DFT results

Task: estimate the r²SCAN result for Ti16Sr16O47S [#42].
Answer: density 5.04 g/cm³, energy above competing phases 26 meV/atom and cohesive energy 6.40 eV/atom

Task: estimate the r²SCAN result for Ru2Ta [#164].
Answer: density 14.08 g/cm³, energy above competing phases 475 meV/atom, cohesive energy 6.73 eV/atom and states at Fermi level 1.03 per eV per atom